DFT-PBEsol predicts that MgLaNi2P2 [P-3m1] has a bulk modulus of 124 GPa.